* K3Na3CoBr8 [R-3m]: HSE06 computed least direct gap 4.06 eV
* C14H13BrO3 [P-1]: HSE06 computed least direct gap 4.41 eV, computed band gap with spin-orbit coupling 4.40 eV
* Sr2FeCrAsO3 [No. 129]: HSE06 computed least direct gap 1.29 eV
* SrGeS2 [Pmc21]: HSE06 computed least direct gap 1.39 eV, computed band gap with spin-orbit coupling 1.35 eV
* Fr2RbNbTe4 (francium rubidium niobium telluride) [No. 121]: r2SCAN+rVV10 computed least direct gap 1.44 eV, computed band gap with spin-orbit coupling 1.31 eV, computed least direct gap with spin-orbit coupling 1.31 eV
* BaCaReN3 (barium calcium rhenium nitride) [No. 194]: HSE06 computed least direct gap 3.61 eV, computed band gap with spin-orbit coupling 3.32 eV, computed least direct gap with spin-orbit coupling 3.55 eV
* CsMnIO6 [P312]: HSE06 computed least direct gap 4.13 eV, computed band gap with spin-orbit coupling 4.07 eV
* HfTe3O8 [No. 206]: HSE06 computed least direct gap 5.23 eV, computed band gap with spin-orbit coupling 5.08 eV, computed least direct gap with spin-orbit coupling 5.08 eV
* Ba4As2O [No. 107]: HSE06 computed least direct gap 1.23 eV, computed band gap with spin-orbit coupling 1.14 eV
* BaAgSb (barium silver antimonide) [No. 187]: HSE06 computed least direct gap 1.42 eV, computed band gap with spin-orbit coupling 0.19 eV, computed least direct gap with spin-orbit coupling 1.30 eV
* BaMg2O3 (barium magnesium oxide) [No. 71]: HSE06 computed least direct gap 4.93 eV, computed band gap with spin-orbit coupling 4.71 eV
* PrDyYb2S6 [P21/m]: HSE06 (remark: 4f levels left out) computed least direct gap 1.53 eV
* C24H20I2N4O10 [No. 2]: r2SCAN+rVV10 computed least direct gap 1.51 eV, computed band gap with spin-orbit coupling 1.45 eV
* Li4CrVO6 (lithium chromium vanadium oxide) [No. 5]: HSE06 computed least direct gap 2.49 eV
* FeAm3O6 (iron americium oxide) [No. 36]: HSE06 computed least direct gap 2.16 eV
* ZnGa2Te2Se2 [No. 5]: HSE06 computed least direct gap 1.87 eV, computed band gap with spin-orbit coupling 1.56 eV, computed least direct gap with spin-orbit coupling 1.71 eV
* Ba2CrCl6 [P21/c]: r2SCAN+U+rVV10 computed least direct gap 1.74 eV
* delta-Cd(IO3)2: HSE06 computed least direct gap 4.79 eV, computed band gap with spin-orbit coupling 4.59 eV, computed least direct gap with spin-orbit coupling 4.72 eV
* Eu2O2(CO3) [No. 63]: HSE06 computed least direct gap 3.28 eV
* CaNpO4 (calcium neptunium oxide) [No. 12]: HSE06 computed least direct gap 2.68 eV
* YbTiSbO6 [P312]: r²SCAN computed least direct gap 1.04 eV, computed band gap with spin-orbit coupling 0.68 eV
* NaLiMnSe2 (sodium lithium manganese selenide) [No. 156]: HSE06 computed least direct gap 3.13 eV
* C22H40N2O4 [No. 2]: HSE06 computed least direct gap 4.79 eV, computed band gap with spin-orbit coupling 4.78 eV
* Sr2Cu2SbP [No. 187]: HSE06 computed least direct gap 0.48 eV, computed band gap with spin-orbit coupling 0.00 eV